First-principles data

r2SCAN+rVV10 predicts that tetragonal PbTiO<sub>3</sub> with N replacing O at a head-to-tail 90° (101) domain wall (charge state -1, defect at fractional coordinates (0.5, 0, 0.5) of the nonpolar parent cell, one defect per 89 Å² of domain wall) has a shortest N bond length at the most stable site at the domain wall of 1.93 Å, a QTAIM (Bader) net charge of N at its lowest-energy position at the domain wall of -1.50 e, a shortest bond length of N in the energetically favored domain of 1.93 Å and a Bader atomic charge of N in the domain where it is most stable of -1.50 e.